Calculated properties

Calculations on diffusion of the interstitial H along the coincidence interface of Al-terminated θ-CuAl2(001) with TiN(001) (matched at 1:4 surface cells, rotated by 0°, TiN strained by 0.3% and 0.3%) with r2SCAN meta-GGA (remark: this method missed its lab check; an idealized interface) yield an energy of the defect at the boundary minus that of the same defect in bulk CuAl2 of -0.47 eV.

Calculations on diffusion of the pair of substitutional Si and a vacancy on Al sites along the (211) twin boundary in θ-CuAl2 with r2SCAN meta-GGA (remark: not checked against measurements) yield an energy of the defect at the boundary minus that of the same defect in bulk CuAl2 of -0.61 eV.